First-principles data

Q: What does r2SCAN give for rhombohedral La3Ir8Sn (space group #160)?
A: The Bader partial charge averaged over La sites is 1.51 e, the Bader partial charge averaged over Ir sites is -0.65 e and the Bader partial charge averaged over Sn sites is 0.66 e.

Task: estimate the r2SCAN+rVV10 result for tetragonal K2TiI2Cl4 (space group #139).
Answer: Bader partial charge averaged over K sites 0.88 e, Bader partial charge averaged over Ti sites 2.00 e, Bader partial charge averaged over I sites -0.56 e and Bader partial charge averaged over Cl sites -0.66 e

Task: estimate the r2SCAN result for monoclinic Y2NiGe2 (space group #12).
Answer: Bader partial charge averaged over Y sites 1.59 e, Bader partial charge averaged over Ni sites -0.68 e and Bader partial charge averaged over Ge sites -1.25 e

Q: What does r2SCAN+rVV10 give for Ba3Sn2Sb2 (space group C2/m)?
A: The Bader partial charge averaged over Ba sites is 1.25 e, the Bader partial charge averaged over Sn sites is -0.51 e and the Bader partial charge averaged over Sb sites is -1.38 e.

Q: What does r2SCAN give for hexagonal V4IrGaC2 (space group #187)?
A: The Bader partial charge averaged over V sites is 1.29 e, the Bader partial charge averaged over Ir sites is -1.02 e, the Bader partial charge averaged over Ga sites is -0.62 e and the Bader partial charge averaged over C sites is -1.77 e.

Q: What does r2SCAN+U+rVV10 give for CsSnVBr6 (space group P312)?
A: The Bader partial charge averaged over Cs sites is 0.88 e, the Bader partial charge averaged over Sn sites is 1.38 e, the Bader partial charge averaged over V sites is 1.44 e and the Bader partial charge averaged over Br sites is -0.62 e.

Task: estimate the r2SCAN+U result for Li4PdPuO6 (space group C2).
Answer: Bader partial charge averaged over Li sites 0.90 e, Bader partial charge averaged over Pd sites 1.34 e, Bader partial charge averaged over Pu sites 2.33 e and Bader partial charge averaged over O sites -1.21 e

Task: estimate the r2SCAN+U result for monoclinic Na3CaMgCr3Si8O24 (space group #3).
Answer: Bader partial charge averaged over Na sites 0.89 e, Bader partial charge averaged over Ca sites 1.63 e, Bader partial charge averaged over Mg sites 1.77 e, Bader partial charge averaged over Cr sites 1.95 e, Bader partial charge averaged over Si sites 3.33 e and Bader partial charge averaged over O sites -1.61 e

Task: estimate the r2SCAN result for monoclinic Y3Pd2Pt (space group #11).
Answer: Bader partial charge averaged over Y sites 1.68 e, Bader partial charge averaged over Pd sites -1.54 e and Bader partial charge averaged over Pt sites -1.95 e

Task: estimate the r2SCAN result for Sr2Ag4In3 (space group Cmce).
Answer: Bader partial charge averaged over Sr sites 1.36 e, Bader partial charge averaged over Ag sites -0.61 e and Bader partial charge averaged over In sites -0.09 e

Q: What does r2SCAN+U give for trigonal AgMgMnCl6 (space group #163)?
A: The Bader partial charge averaged over Ag sites is 0.79 e, the Bader partial charge averaged over Mg sites is 1.74 e, the Bader partial charge averaged over Mn sites is 1.55 e and the Bader partial charge averaged over Cl sites is -0.68 e.

Task: estimate the r2SCAN+rVV10 result for monoclinic Rb12O5F2 (space group #12).
Answer: Bader partial charge averaged over Rb sites 0.77 e, Bader partial charge averaged over O sites -1.50 e and Bader partial charge averaged over F sites -0.88 e

Q: What does r2SCAN+rVV10 give for monoclinic Cs2CaCe2S6 (space group #12)?
A: The Bader partial charge averaged over Cs sites is 0.82 e, the Bader partial charge averaged over Ca sites is 1.52 e, the Bader partial charge averaged over Ce sites is 1.97 e and the Bader partial charge averaged over S sites is -1.18 e.

Q: What does r2SCAN give for orthorhombic YbNiGe (space group #62)?
A: The Bader partial charge averaged over Yb sites is 1.38 e, the Bader partial charge averaged over Ni sites is -0.60 e and the Bader partial charge averaged over Ge sites is -0.79 e.

Q: What does r2SCAN give for tetragonal LiZrPd (space group #129)?
A: The Bader partial charge averaged over Li sites is 0.85 e, the Bader partial charge averaged over Zr sites is 0.95 e and the Bader partial charge averaged over Pd sites is -1.71 e.

Task: estimate the r2SCAN+U result for triclinic V4Si4O13 (space group #2).
Answer: Bader partial charge averaged over V sites 1.78 e, Bader partial charge averaged over Si sites 3.32 e and Bader partial charge averaged over O sites -1.57 e